Calculated properties

the Fe-Co-Ga compound FeCo2Ga3 [No. 123] was studied in PBEsol (remark: without LO-TO splitting), where its highest zone-center phonon equals 282 cm⁻¹.
Within PET-OMat-S (machine-learned potential), the Rh-Zn-Ni-Bi compound Rh2ZnNiBi8 [No. 139] is found to have a lowest optical phonon at the zone centre (negative if imaginary) of 28.80 cm⁻¹.